Simulation summary

At the G0W0 from r2SCAN level, HfBaSe3 (Pnma, No. 62) (gap: G0W0, wavelength: 589, thickness: 500) shows a calculated G0W0 band gap to which the spectrum is shifted of 1.44 eV. At the G0W0 from r2SCAN level, Ca3N2 (R-3c, No. 167) (gap: G0W0, wavelength: 589, thickness: 500) shows a calculated G0W0 band gap to which the spectrum is shifted of 1.86 eV. Measurements on Ca3N2 (α, anti-bixbyite, Ia-3) find a band gap of 1.55 eV. According to G0W0 from r2SCAN, CdMgK2Br6 (Pmn2_1, No. 31) (gap: G0W0, wavelength: 589, thickness: 500) has a calculated G0W0 band gap to which the spectrum is shifted of 5.68 eV. At the G0W0 from r2SCAN level, BaSrAsI (R3m) (gap: G0W0, wavelength: 450, thickness: 500) shows a calculated G0W0 band gap to which the spectrum is shifted of 2.59 eV.